With HSE06 on r2SCAN geometries, we obtain for Sb-site S at the 30° Al-core Shockley partial in Al1 Sb1 (F$\bar{4}$3m) (Burgers vector 1/6⟨112⟩, line along ⟨110⟩, glide plane (111), core structure: glide set, with its core atoms paired along the line, one defect per 17.5 Å of line) (remark: the same calculation in r2SCAN missed its lab check in Si; includes the potential of a charged line, which depends on the cell) a defect–dislocation interaction energy, attraction counted as positive, Fermi energy 0.28 eV above the valence band edge of 0.61 eV and a defect–dislocation interaction energy, attraction counted as positive, Fermi energy 1.35 eV above the valence band edge of 0.61 eV.
With HSE06 on r2SCAN geometries, we obtain for Be_i at the 90° Ga-core Shockley partial in As1 Ga1 (F$\bar{4}$3m) (Burgers vector 1/6⟨112⟩, line along ⟨110⟩, glide plane (111), core structure: glide set, with the double-period reconstruction, one defect per 16.0 Å of line) (remark: the same calculation in r2SCAN missed its lab check in Si; includes the potential of a charged line, which depends on the cell) a binding energy to the dislocation in charge state +2 (positive = attractive) of 1.46 eV.
Calculations on substitutional Zr on the Ta site at the 1/2⟨111⟩ screw dislocation in Ta (Im$\bar{3}$m) (Burgers vector 1/2⟨111⟩, line along ⟨111⟩, one defect per 8.5 Å of line) with r2SCAN on PBEsol geometries (remark: this method missed its lab check) yield a defect–dislocation binding energy, positive for attraction of 0.23 eV.
With RPBE on PBEsol geometries, we obtain for Ag-site S impurity at the edge dislocation (b = 1/2⟨110⟩) in Ag (Fm$\bar{3}$m) (Burgers vector 1/2⟨110⟩, line along ⟨112⟩, glide plane (111), one defect per 9.9 Å of line) (remark: the same calculation in r2SCAN missed its lab check) a defect–dislocation binding energy, positive for attraction of 0.17 eV.